Within DFT (r2SCAN), an O atom (bonded to 1 Ga and 3 Zn; 4.00 Å from the defect) at an O vacancy (charge 0; the missing O was bonded to 2 Ga and 1 Zn; nearest metals Zn at 1.6 Å, Ga at 1.6 Å, Ga at 2.7 Å, Zn at 3.7 Å and Ga at 3.7 Å) in amorphous gallium zinc oxide with an atomic Ga:Zn ratio of 1:1 (remark: such values missed their lab check; a learned potential made the glass) is found to have a ¹⁷O quadrupolar coupling constant C_Q of -4.55 MHz and an EFG tensor asymmetry of 0.21.
Within DFT (r2SCAN), a Ga atom (bonded to 4 O; 3.15 Å from the defect) at interstitial H (charge -1; as H on metal; nearest metals Ga at 1.6 Å, Ga at 2.9 Å, Ga at 3.1 Å, In at 3.2 Å and In at 3.2 Å) in amorphous InGaZnO_x (In/Ga/Zn molar ratio 1/4/1) (remark: not checked against measurements; a learned potential made the glass; usually not the lowest form at this charge; includes a lasting rearrangement of the glass; without the cell's charged background, about 0.2 eV higher per unit of positive charge; with the core hole its sign may differ) is found to have an initial-state Ga 1s core-level binding energy shift relative to the Ga average in the defect-free film of -0.12 eV and an initial-state Ga 1s core-level shift (CLS) from the same atom's binding energy in the pristine structure of -0.28 eV.
wurtzite AlN with 16.7% Ca and 8.33% Ta on the cation sublattice (stress-free, Al36Ca8Ta4N48 SQS supercell, one configuration, monodomain) was studied in r2SCAN+rVV10 (remark: this method missed its lab check), where its piezoelectric strain coefficient d33 equals 10.3 pm/V, its piezoelectric strain coefficient d31 equals -4.1 pm/V, its piezoelectric strain coefficient d15 equals -4.8 pm/V and its substrate-clamped piezoelectric response d33,f along c equals 6.60 pm/V.
Within r2SCAN+rVV10, wurtzite ZnO with 8.33% Li and 8.33% In on the cation sublattice (0 GPa, one Zn40Li4In4O48 quasirandom supercell, spatially uniform +P to −P switching through P6_3/mmc) (remark: not checked against measurements) is found to have a ΔEsw (switching barrier) of 64.2 meV per formula unit, a total energy change on polarization reversal with the dopant configuration frozen of 0.0 meV per formula unit and a spontaneous polarization Ps (half the switched charge along c) of 79.0 μC cm⁻².
The reaction GeCl2(g) → GeCl2* (addition to dangling bonds; the Ge atom bridges the two sites) at two bonded surface atoms (bare Ge and bare Ge) on otherwise H-saturated Si(110) (1.25 nm² slab cell) was studied in RPBE//r2SCAN+rVV10 (remark: not checked against measurements), where its energy change on going from the separated reactants to the product equals -0.08 eV.
Within r2SCAN + Landauer transport, the bcc Mo(001) / fcc Ir(001) junction (bottom-to-top order, 10:13 surface-cell match, maximum strain 0.8%, 15° twist between close-packed rows of successive crystals) (remark: this method missed its lab check; an idealized interface; it has moments that may be an artifact) is found to have an ASR (area-specific resistance) of 1.41 fΩ m², a mean electron reflectivity seen from the lower Mo of 61.2 %, a 1 − T̄ for electrons incident from the upper Ir (T̄ = mean transmission probability) of 75.6 % and a Landauer conductance per unit area of 0.4845 ×10¹⁵ S/m².
Within ωB97X-D3(BJ), the saddle point for the gas-phase SiBr4 + Al(CH3)2Cl → SiBr3Cl + Al(CH3)2Br ligand-exchange reaction (on the singlet potential energy surface) is found to have a Si-Br distance (breaking bond) of 2.48 Å, a Mayer bond order of the breaking Si–Br bond of 0.71, an Al-Cl distance (breaking bond) of 2.31 Å, a Mayer bond order of the breaking Al–Cl bond of 0.60, a length of the forming Si–Cl bond of 2.30 Å and a Mayer bond order (MBO) of the Si–Cl bond being formed of 0.73.
Within DD-r2SCAN, a Mn-for-Hf substitution (MnHf) in zircon-type hafnium(IV) silicate (most favourable atomic arrangement for each defect charge) (remark: the supercell may bias an open shell's anisotropy; not checked against measurements) is found to have a gradient of formation energy against tensile biaxial strain, (001) plane, charge -1, p-type limit (EF at VBM) of 188 meV/%, a dE_f/dε for uniaxial stress ∥ [100] (ε > 0 in tension, q = -1, EF = E_VBM, min. over orientations) of 69 meV/% and an upper limit over orientations of the formation energy vs. tensile strain slope, uniaxial stress along [100], charge -1, Fermi energy at the valence band edge of 109 meV/%.
[Zn(H3SiO4)(H2O)5]⁺(aq) (octahedral, singlet, ligand bound by 1 O, protonated at O ×3; ligand, in any protonation state: silicate) was studied in ωB97M-V/SMD//B3LYP-D4 with no outer waters, where its HOMO eigenvalue equals -10.610 eV, its E_LUMO (possibly a diffuse state) equals 0.343 eV, its Gibbs energy of solvation in a continuum solvent equals -335.2 kJ/mol and its dipole moment about the center of mass equals 9.07 D.
Within r2SCAN molecular dynamics, the recoil ejection of NH from the surface of β-Si3N4(0001) with 6.0 F and 6.0 NH per nm² (individual trajectory after a 12.06 eV surface-normal kick toward the vacuum on NH as a whole, linked to the slab by 2 N–Si bonds, its N located 1.32 Å below the uppermost atom, 1.50 nm² cell at 0 K) is found to have a restoring force on NH at 4.46 fs of 6.88 eV/Å, a restoring force on NH at 9.73 fs of 7.29 eV/Å, a restoring force on NH at 16.45 fs of 3.42 eV/Å, a restoring force on NH at 24.87 fs of 1.80 eV/Å, a restoring force on NH at 35.13 fs of 1.17 eV/Å and a restoring force on NH at 47.59 fs of 1.22 eV/Å.
Within DFT (r2SCAN), heavily doped InP (F-43m) with 3.12% substitution of In by Be ([Be] = 6.1×10²⁰ cm⁻³) (periodically arranged neutral impurities, cell dimensions from r2SCAN+rVV10 for the undoped crystal, no spin-orbit interaction) (remark: not checked against measurements) is found to have a distance of the Fermi level below the top of the valence band when as many holes are added to the undoped host's rigid bands of 0.175 eV and a DOS at the Fermi level in the rigid-band approximation (undoped host, same hole density) of 5.3e+21 per eV per cm³.
Within RPBE//rev-vdW-DF2, the reaction Mo(CH2CCH2)Cp(CO)2* → MoCp(CO)2* + CH2CCH2* on Mo(111) (remark: this method puts whole depositions too far uphill) is found to have a reaction energy for separately adsorbed reactants and products of -0.02 eV.
the gas-phase dissociation AsO2Cl → AsO2 + Cl was studied in ωB97M-V//ωB97X-D3(BJ) (remark: not checked against measurements), where its D_0 equals 2.59 eV.
Within ωB97M-V//r2SCAN+rVV10, tBuCOOH adsorbed on hydroxylated monoclinic ZrO2(-111), with 4.5 bridging OH per nm² (coverage 0.75 per nm², reacted: split into C5H9O2 (on Zr) and H (on O), 1 O-H bond opened) (remark: not checked against measurements; other products may be lower) is found to have an energy change on reactive adsorption of the gas-phase molecule (negative if exothermic) of -1.98 eV.
The reaction O-H* + Ru(PhEt)(Et-chd) → O-Ru(PhEt)(Et-chd·H)* (Ru(PhEt)(Et-chd) = (1-ethyl-1,4-cyclohexadiene)(ethylbenzene)ruthenium) at a full inhibitor layer of (dimethylamino)trimethylsilane (bound by SiMe3(NMe2) + H* → SiC3H9* + C2H7N; 2.8 per nm²), less one molecule per cell, on OH-terminated amorphous SiO2 (4.1 OH nm⁻²) (lateral cell area: 1.45 nm²) was studied in r2SCAN+rVV10 (remark: not checked against measurements; one patch of a glass that a learned potential made; the slab has a lower form), where its ΔEr for forming the adsorbed products from the non-interacting reactants equals -0.19 eV.
Within r2SCAN+rVV10, an isolated Mo atom on suspended defect-free single-layer 2H-WSe2, strained 6% biaxially in tension (relaxed adsorption geometry) (remark: this method missed its lab check) is found to have a normal distance to the central plane of the 2D layer of 2.95 Å.